DFT results

r2SCAN+rVV10 gives Si in dilute solid solution in In<sub>4</sub>As<sub>3</sub>Se in No. 121 (remark: it replaces Se; with a chemical potential of -1.31 eV for the replaced atom) a dissolution energy from the elemental solute of -1.17 eV. r2SCAN+rVV10 with HSE06 band edges predicts that a tellurium vacancy (V<sub>Te</sub>) in W<sub>3</sub>Te<sub>2</sub>Se<sub>4</sub> in No. 187 (under the most favorable growth conditions for the defect) has a formation energy in the +1 charge state with the Fermi level at the valence band maximum of 1.75 eV, a formation energy in the 0 charge state with the Fermi level at the valence band maximum of 1.58 eV, a formation energy in the -1 charge state with the Fermi level at the valence band maximum of 2.77 eV and a formation energy in the -2 charge state with the Fermi level at the valence band maximum of 4.05 eV. r2SCAN+rVV10 with HSE06 band edges predicts that a nickel-for-magnesium substitution (Ni<sub>Mg</sub>) in MgHgCd<sub>2</sub>S<sub>4</sub> in No. 121 (under the most favorable growth conditions for the defect) has a ΔH<sub>f</sub> (E<sub>F</sub> = E<sub>VBM</sub> + E<sub>g</sub>/2) of 0.47 eV. r2SCAN+rVV10 with HSE06 band edges predicts that an iodine-for-tellurium substitution (I<sub>Te</sub>) in BaPdTe in No. 109 (under the most favorable growth conditions for the defect) has a ΔH<sub>f</sub> (E<sub>F</sub> = E<sub>VBM</sub> + E<sub>g</sub>/2) of 1.07 eV. r²SCAN predicts that the copper metagermanate(11-20) surface in No. 148 (top layer O, then O and Ge, from the bulk band edges) has an IP of 7.4 eV. r2SCAN with HSE06 band edges gives a carbon-for-oxygen substitution (C<sub>O</sub>) in ditin(II) oxide sulfate in No. 114 (site 8e, (x, y, z) = (0.17, 0.19, 0.65), μ limit with the lowest defect E<sub>form</sub>) a ΔH<sub>f</sub> (E<sub>F</sub> = E<sub>VBM</sub> + E<sub>g</sub>/2) of 4.76 eV. HSE06 gives a selenium vacancy (V<sub>Se</sub>) in CuMg<sub>2</sub>AlSe<sub>4</sub> in No. 121 a (2+/0) charge transition level above the VBM of 1.05 eV, a (2+/0) charge transition level below the CBM of 1.67 eV, a (0/1-) charge transition level above the VBM of 2.57 eV and a (0/1-) charge transition level below the CBM of 0.15 eV. r²SCAN predicts that the (001) surface of Zr3GaO in Cmcm (ending in Zr over O) has a workfunction of 3.4 eV. r²SCAN predicts that a (10-11)-oriented surface of NdCo₁₂B₆ in R-3m (top layer a half-occupied layer of Nd, then 2 Co) has a surface energy per unit area of 2.5 J/m^2. r2SCAN with HSE06 band edges predicts that a carbon-for-oxygen substitution (C<sub>O</sub>) in yavapaiite-type BaGe(PO<sub>4</sub>)<sub>2</sub> (8j, frac. coords. 0.02 0.25 0.32) (remark: further charges may be stable) has an emission FWHM at room temperature for hole capture in charge state -1 of 0.77 eV. r²SCAN gives the CoIrP(100) surface in No. 216 (top layer half a layer of P, then CoIr) a workfunction of 5.1 eV. HSE06 predicts that the AgBiCr<sub>2</sub>O<sub>8</sub>(112) surface in No. 82 (top layer O, then O, O and O, from the bulk band edges) has an EA of 5.5 eV. r2SCAN with HSE06 band edges gives a fluorine-for-oxygen substitution (F<sub>O</sub>) in CaTe<sub>2</sub>O<sub>5</sub> in No. 14 (4e (0.48, 0.61, 0.09)) (remark: further charges may be stable) an emission FWHM at room temperature for hole capture in charge state -1 of 0.65 eV. r²SCAN predicts that a calcium-for-zirconium substitution paired with a fluorine-for-oxygen substitution (Ca<sub>Zr</sub>–F<sub>O</sub>) in monoclinic zirconium(IV) oxide has an E<sub>b</sub> (positive if bound) for (Ca<sub>Zr</sub>–F<sub>O</sub>)<sup>1-</sup> formed from Ca<sub>Zr</sub><sup>2-</sup> + F<sub>O</sub><sup>1+</sup> of 0.86 eV. r²SCAN predicts that the silver lanthanum double tungstate(010) surface in No. 12 (top layer La, then 2 O and W) has a position of filled surface states above the valence band edge of 0.30 eV and an isotropic surface stress f (tensile positive) of -0.1 N/m. r²SCAN gives the FeCo<sub>2</sub>Ge<sub>2</sub>(100) surface in No. 51 (top layer half a layer of CoGe<sub>2</sub>, then FeCo) a surface energy per unit area of 1.9 J/m^2. r²SCAN predicts that the (11-20) surface of α-AgGaO2 in R-3m (ending in AgGaO2 over AgGaO2) has an isotropic surface stress f (tensile positive) of 0.9 N/m. r²SCAN gives the (001) surface of PdAuF4 in C2/c (ending in half a plane of Au over F) a workfunction of 6.6 eV. r²SCAN gives a (001)-oriented surface of TbIr₄B₄ in P4₂/n (top layer Ir₂B₂, then Tb) a workfunction of 4.7 eV. r²SCAN gives NbPS in No. 71 a closest P–P contact distance of 2.24 Å, a shortest Nb–P bond length of 2.59 Å and a shortest Nb–S bond length of 2.59 Å. HSE06 predicts that the InAl<sub>3</sub>P<sub>4</sub>(110) surface in No. 215 (top layer InAlP<sub>2</sub>, then P, from the bulk band edges) has an IP of 6.0 eV. r²SCAN gives the Gd<sub>3</sub>Co<sub>2</sub>Ge<sub>4</sub>(100) surface in No. 12 (top layer half a layer of Gd, then Ge) an outward shift δz of outer Gd atoms with respect to mid-slab of -0.29 Å. r2SCAN with HSE06 band edges gives a phosphorus self-interstitial (P<sub>i</sub>) in Ga<sub>3</sub>AlP<sub>4</sub> in No. 121 (under the most favorable growth conditions for the defect) a ΔH<sub>f</sub> (E<sub>F</sub> = E<sub>VBM</sub> + E<sub>g</sub>/2) of 3.57 eV. r2SCAN+rVV10 with HSE06 band edges gives an iodine vacancy (V<sub>I</sub>) in scandium(III) iodide in No. 148 an unpaired-spin count for q = +1 of 0.00, an unpaired-spin count for q = 0 of 1 and an unpaired-spin count for q = -1 of 2. r²SCAN gives the (111) surface of podlesnoite (BaCa<sub>2</sub>(CO<sub>3</sub>)<sub>2</sub>F<sub>2</sub>) (top layer O, then O and CaC, from the bulk band edges) an EA of 0.8 eV. RPA+ on HSE06's orbitals predicts that V<sub>In</sub>-mediated Sn<sub>In</sub> diffusion in bixbyite diindium trioxide (-2 charge state) (remark: r2SCAN's value in the smaller cell, where this and the later corrections are taken, differs from the larger cell's by 0.28 eV; this method missed its lab check) has an E<sub>m</sub> (3D) of 2.80 eV. r2SCAN+rVV10 with HSE06 band edges gives a fluorine-for-selenium substitution (F<sub>Se</sub>) in Mg<sub>2</sub>TeSe in No. 156 a zero-phonon line for hole capture in charge state 0 of 2.23 eV, a structural relaxation energy after a defect of charge 0 captures a hole of 1.37 eV, a mean phonon energy of the q → q + 1 hole-capture transition with q = 0 of 23 meV, a Huang–Rhys factor (lower bound) for hole capture in the 0 charge state of 60.5, a classical hole capture barrier from the configuration coordinate diagram (initial charge 0) of 0.14 eV and a free-to-bound emission peak (radiative hole capture, initial q = 0) of 0.87 eV. r²SCAN gives Ba<sub>3</sub>Y<sub>4</sub>O<sub>9</sub> in No. 155 an atomic volume of 17 A^3/atom. r²SCAN predicts that a random alloy of Ru0.5Rh0.5Al in Pm-3m has a mean nearest-neighbor Ru–Al bond distance of 2.57 Å and a mean nearest-neighbor Rh–Al bond distance of 2.59 Å. HSE06 predicts that a random alloy of Cu2ZnSi0.917Ge0.083Te4 in I-42m has a computed E<sub>gap</sub> of 0.9 eV. HSE06 gives the MgZn<sub>2</sub>N<sub>2</sub>(0001) surface in No. 164 (top layer Zn, then N, from the bulk band edges) an EA of 2.5 eV. HSE06 predicts that a carbon-for-oxygen substitution paired with an interstitial potassium atom (C<sub>O</sub>–K<sub>i</sub>) in α-quartz silicon(IV) oxide (remark: C_O–K_i(+2) may not be converged) has a (2+/1+) charge transition level above the VBM of 1.67 eV and a (2+/1+) charge transition level below the CBM of 6.11 eV.